Computed values

* monoclinic HfO$_2$ ($\bar{1}$11) surface after fluorination (18.3 × 10¹⁴ F atoms/cm²), O atom (bonded to C, and to Hf of the surface) of intact adsorbed EtCOOH, θ = 0.76 nm⁻²: r2SCAN+rVV10 (remark: the surface is metastable, as it has a lower form; a bond of the surface opens) r(O-C) 1.25 angstrom, O(adsorbate)-Hf(surface) bond distance 2.17 angstrom, height above the topmost non-hydrogen atom of the adsorbate-free surface 0.0 angstrom